PBEsol predicts that MoP (space group P63/mmc) (remark: doubtful) has an enthalpy of formation of -0.74 eV/atom.